First-principles data

| crystal | space group | system | functional | remark | result |
|---|---|---|---|---|---|
| ZrV3B8 | P6/mmm | - | LDA+SOC | - | N(E) within ~0.4 eV of EF 0.361 states/eV per atom |
| BaSr3Ni4Si4 | I4mm | (100) in-plane biaxial strain of +2.25%, no out-of-plane cell relaxation | r2SCAN | - | N(E) within ~0.4 eV of EF 0.671 states/eV per atom; ΔE vs. the undeformed cell 5.344 meV atom⁻¹; mean in-plane stress (negative in compression) 1.491 GPa |
| HfTi2V6Mn3 | Immm | (001) biaxial strain, ε = -3.6% | PBEsol | - | N(E) within ~0.4 eV of EF 1.014 states/eV per atom; ΔE vs. the undeformed cell 37.86 meV atom⁻¹; mean in-plane stress (negative in compression) -13.03 GPa |
| ZrAgGa | Amm2 | - | HSE06 | - | N(E) within ~0.4 eV of EF 0.484 states/eV per atom; ω_max(Γ) of the simulation cell 217.8 1/cm |
| BaTiP2 | C2/m | - | PBEsol | - | N(E) within ~0.4 eV of EF 0.341 states/eV per atom |
| HfZrIr4Ga2 | Cmmm | - | OFR2 | - | N(E) within ~0.4 eV of EF 0.242 states/eV per atom; enthalpy of mixing ΔH_mix from the I4/mmm end members HfIr2Ga and ZrIr2Ga 0.469 meV atom⁻¹ |
| NTe2O | P-1 | - | TASK | - | N(E) within ~0.4 eV of EF 0.200 states/eV per atom |
| Zr3Sc3Ru2Rh4 | I4/mmm | - | WC | - | N(E) within ~0.4 eV of EF 0.517 states/eV per atom |
| Y6Mg2AlIn3 | I4mm | - | r2SCAN | - | N(E) within ~0.4 eV of EF 0.597 states/eV per atom |
| ScNi2Si2 | Fmmm | - | PBEsol | - | N(E) within ~0.4 eV of EF 0.647 states/eV per atom; isotropic shear modulus μ (Hill approximation) 66.33 GPa; aggregate Young's modulus Y (VRH) 174.3 GPa; Poisson's ratio (Voigt–Reuss–Hill average) 0.314; longitudinal wave velocity of the polycrystalline aggregate 6.762 km/s; polycrystalline transverse sound velocity 3.521 km/s |
| Rh3Pt3Au2Zn4 | I4/mmm | - | PBEsol | - | N(E) within ~0.4 eV of EF 0.719 states/eV per atom; isotropic shear modulus μ (Hill approximation) 58.25 GPa; aggregate Young's modulus Y (VRH) 159.8 GPa; ω_max(Γ) of the simulation cell 245.9 1/cm; enthalpy of mixing ΔH_mix from the P4/mmm end members Pt3AuZn2 and Rh3AuZn2 -10.96 meV atom⁻¹; Poisson's ratio (Voigt–Reuss–Hill average) 0.372 |
| Pt3Au6ZnHg2 | Cmm2 | (100) biaxial strain, ε = -1% | r2SCAN | - | N(E) within ~0.4 eV of EF 0.294 states/eV per atom; mean in-plane stress (negative in compression) -1.066 GPa |
| VW | P-3m1 | 3:3 superlattice | r2SCAN | - | N(E) within ~0.4 eV of EF 0.911 states/eV per atom; orientationally averaged unscreened plasma frequency 6.917 eV; free-carrier plasma energy in the ab plane 7.209 eV; intraband plasma frequency ωp (E ∥ c) 6.291 eV; ρ × λ (directional average) 6.226 10⁻¹⁶ Ω m²; ρ0λ within the basal plane 5.718 10⁻¹⁶ Ω m² |
| Nb2Ru | Fmmm | - | PBEsol | doubtful: it relaxed to a cell whose proportions differ from the given one's by over 8% | N(E) within ~0.4 eV of EF 0.898 states/eV per atom |
| CaFeO2 | C2/m | - | PBEsol | - | N(E) within ~0.4 eV of EF 0.439 states/eV per atom; electron spin polarization in an energy window around EF -55.05 %; ω_max(Γ) of the simulation cell 622.0 1/cm; maximum site-projected spin moment 2.402 μ_B |
| Nb2TiSnS8 | P-1 | +3% strain along [001], no Poisson relaxation | r²SCAN+D3(BJ) | - | N(E) within ~0.4 eV of EF 0.412 states/eV per atom; ΔE vs. the undeformed cell 7.237 meV atom⁻¹; axial stress under uniaxial loading (tensile positive) 3.652 GPa |
| LaPd2As2 | Fmmm | - | optB88-vdW | - | N(E) within ~0.4 eV of EF 0.355 states/eV per atom |
| Cu3Si | P4/mmm | - | PBEsol | - | N(E) within ~0.4 eV of EF 0.297 states/eV per atom |
| Ba2Ga3Si | P6/mmm | -2% biaxial strain in the (11-20) plane | rSCAN | - | N(E) within ~0.4 eV of EF 0.438 states/eV per atom |
| WTe3Se8 | R-3m | at a pressure of 3 GPa | r²SCAN+rVV10 | - | N(E) within ~0.4 eV of EF 0.362 states/eV per atom |
| In6N2P2SbAs | P1 | - | LDA | - | N(E) within ~0.4 eV of EF 0.091 states/eV per atom |
| RuRh5 | P2/m | - | vdW-DF2 | - | N(E) within ~0.4 eV of EF 1.543 states/eV per atom |
| La2Ti4Pd3Rh | Amm2 | - | PBEsol | doubtful: it relaxed to a cell whose proportions differ from the given one's by over 8% | N(E) within ~0.4 eV of EF 0.935 states/eV per atom; isotropic shear modulus μ (Hill approximation) 33.57 GPa; aggregate Young's modulus Y (VRH) 91.62 GPa; ω_max(Γ) of the simulation cell 301.4 1/cm; enthalpy of mixing ΔH_mix from the I4/mmm end members LaTi2Rh2 and LaTi2Pd2 -12.21 meV atom⁻¹; Poisson's ratio (Voigt–Reuss–Hill average) 0.365 |
| Fe3N2 | I4/mmm | +1.5% strain along [100], no Poisson relaxation | PBEsol+SOC | not the ground state | N(E) within ~0.4 eV of EF 1.171 states/eV per atom; maximum site-projected spin moment 2.582 μ_B; max. abs. orbital moment on a single atom 0.068 μ_B |